Simulation summary

With r2SCAN+U, we obtain for LaFe3(BO3)4 (R32) (remark: without scattering by spins) a lattice thermal conductivity along the a axis at 600 K from the Boltzmann transport equation with r2SCAN+U of 2.40 W m-1 K-1, a b-axis κ<sub>L</sub> at 600 K from the phonon BTE with r2SCAN+U of 2.40 W m-1 K-1, a κ<sub>ph</sub> ∥ c (600 K, BTE, r2SCAN with Hubbard U) of 2.09 W m-1 K-1, a lattice thermal conductivity along the most conductive direction at 600 K (BTE, r2SCAN+U) of 2.40 W m-1 K-1 and a directionally averaged isotopically pure lattice thermal conductivity κ<sub>lat</sub> at 600 K from the Boltzmann transport equation with r²SCAN+U of 2.32 W m-1 K-1.